Calculated properties

## Sr2BiTaO6 (P4/mmm)
DFT-PBE results
DOS near E_F (about ±0.2 eV): 0.094 states/eV per atom

## Cu2 Ga1 In1 Se4 (I4̄), +1.5% equibiaxial strain in (110)
DFT-PBE results
c lattice constant: 11.74 Å
D_calc: 5.305 g cm⁻³
avg. NN distance r_NN: 2.485 Å
d_min(Se–first shell): 2.453 Å
distance from Se to its farthest first-shell neighbor: 2.662 Å
strain along the (110) plane normal: -1.149 %

## VSnS3Se (P21/m), +0.75% uniaxial strain along [001]
PBE+D3(BJ) results
distance from Sn to its farthest first-shell neighbor: 2.715 Å
mean strain normal to the load axis: -0.122 %

## Mo1 Se8 W3 (Imm2), -0.5% equibiaxial strain in (001)
DFT (LDA) results
remark: doubtful
m_e*: 0.47 m₀